Computed values

the gas-phase dissociative electron attachment e⁻ + ZrCp(OH)2 → ZrCp(OH)⁻ + OH | B2GP-PLYP-D3(BJ)//ωB97X-D3(BJ) (remark: not checked against measurements; a ground state's spin is unsure) | thermochemical threshold at 0 K: 5.28 eV
gas-phase dissociative ionization e⁻ + AlMe2(dmae) → AlMe(dmae) + CH3⁺ + 2 e⁻, dmae: 2-dimethylaminoethoxo | ωB97M-V//ωB97X-D3(BJ) (remark: not checked against measurements) | thermochemical threshold at 0 K: 13.58 eV
gas-phase ion-pair formation e⁻ + BHMeCl → BHCl⁺ + CH3⁻ + e⁻ | r2SCAN-D4//ωB97X-D3(BJ) (remark: not checked against measurements) | thermochemical threshold at 0 K: 12.08 eV
gas-phase ion-pair formation e⁻ + HfI(NMe2) → Hf(NMe2)⁺ + I⁻ + e⁻ | CCSD(T)//ωB97X-D3(BJ) (remark: not checked against measurements; spin-contaminated) | thermochemical threshold at 0 K: 6.67 eV